{"compound": "fluorine-passivated wurtzite ZnO(10-10) with 11.9 fluorine atoms per nm²", "system": "ligand transfer F* + CCl4 → Cl* + CFCl3, which hands Cl to a top Zn atom (originally bonded to 4 F and 1 O), surface unit cell of 1.34 nm²", "method": "HSE06-D3(BJ)//r2SCAN+rVV10", "remark": "not checked against measurements; the surface is metastable, as it has a lower form", "energy of adsorption before the reaction step (negative if bound) [eV]": -0.47, "E(adsorbed products) − E(separated reactants) [eV]": -0.49, "ΔEr between separated reactants and separated products, surface in its lowest-lying structure found [eV]": -0.88}
{"compound": "(101) surface of α-cristobalite SiO2 with a single-silanol density of 4.9 nm⁻²", "system": "etch step (*O)3SiBr + H2O(g) → (*O)2SiBr(OH) + *OH (H2O breaking the Si-O back bond), 1.63 nm² supercell", "method": "HSE06-D3(BJ)//r2SCAN+rVV10 with a CCSD(T) cluster correction", "remark": "not checked against measurements", "energy change on adsorption of the intact reactant (negative if bound) [eV]": -0.60, "E(product) − E(separated reactants) [eV]": 1.12}
{"compound": "Ge(100)(2×1) with two H atoms per dimer (one on each Ge)", "system": "etch step (*Ge)2(*GeH)GeF + HF(g) → (*Ge)(*GeH)GeF2 + *GeH (HF breaking the Ge-Ge back bond), 1.28 nm² supercell", "method": "HSE06-D3(BJ)//r2SCAN+rVV10", "remark": "not checked against measurements", "energy change on adsorption of the intact reactant (negative if bound) [eV]": -0.48, "E(product) − E(separated reactants) [eV]": 0.21}
{"compound": "Si(100)-(2×1), with one H on each dimer atom", "system": "etch step H2O2(g) → H2O (near the surface, with no covalent bond to it) + O (on the site's own Si and its neighbour Si), with the surface's Si-Si parted (the first reaction of H2O2 near the Si-Si back bond of (*O)(*Si)(*SiH)SiH; O inserted in one of its back bonds), 1.18 nm² cell", "method": "rev-vdW-DF2//r2SCAN+rVV10", "remark": "not checked against measurements", "energy of adsorption before the reaction step (negative if bound) [eV]": -0.31, "E(product) − E(separated reactants) [eV]": -5.47}
{"compound": "β-phase Si3N4(0001) with surface group densities of 6.0 nm⁻² (NH2) and 6.0 nm⁻² (NH)", "system": "reaction N-WCl4* + NH3 → N-WCl3(NH2)* + HCl (co-reactant's ligand exchange; following N-H* + WCl5 → N-WCl4* + HCl; the grafted W is bonded to one N of the surface; one surface proton has also moved), surface cell area 1.50 nm²", "method": "RPBE//r2SCAN+rVV10", "remark": "not checked against measurements", "energy of adsorption before reaction, with negative values for bound states [eV]": -0.42, "reaction energy from separated reactants to separated products [eV]": 0.67, "energy of reaction from isolated reactants to isolated products, at the best site identified [eV]": 0.54, "reaction energy excluding product desorption (separated reactants to adsorbed products) [eV]": 0.55, "product desorption energy [eV]": 0.12}
{"compound": "Si0.5Ge0.5(100)-(2×1), with one Cl on each dimer atom", "system": "etch step (*Si)GeCl3 + HCl(g) → *SiH + GeCl4(g) (HCl breaking the last Ge-Si back bond; once the site has reacted with 2 Cl2), at a site where one Ge atom starts bonded to Cl at 2.17, Cl at 2.17, Cl at 2.17, Si at 2.52 Å, 1.22 nm² cell", "method": "HSE06-D3(BJ)//r2SCAN+rVV10", "remark": "not checked against measurements; includes the strain of a crowded layer; one random arrangement of the alloy", "energy of adsorption before the reaction step (negative if bound) [eV]": -0.22, "reaction energy from the separated reactants to the separated products [eV]": -1.67, "E(adsorbed products) − E(separated reactants) [eV]": -2.07, "E_des of the gaseous product [eV]": 0.40}
{"compound": "SiC (4H polytype, (000-1) face, H-covered)", "system": "reaction Al(CH3)3(g) + H* → Al(CH3)2* + CH4(g) (exchange with a surface group; the two bonds swap partners) at a surface C atom, 0.98 nm² surface cell", "method": "rev-vdW-DF2//r2SCAN+rVV10", "remark": "not checked against measurements", "energy change on reactant adsorption (adsorbed minus separated) [eV]": -0.46, "reaction energy from separated reactants to separated products [eV]": -0.68, "energy change on going from infinitely separated reactants to surface-bound products, before any desorb [eV]": -0.85, "gaseous product desorption energy [eV]": 0.16}
{"compound": "adsorbate-free Ge(001)-(2×1)", "system": "reaction BH3(g) → BH2* + H* (dissociative adsorption; BH2 goes to the B atom and H to the Ge atom) at the two atoms of one dimer (bare Ge and bare B), surface cell area 2.56 nm²", "method": "r2SCAN+rVV10", "remark": "not checked against measurements", "energy of adsorption before reaction, with negative values for bound states [eV]": -2.06, "energy of the product relative to the separated reactants [eV]": -1.63}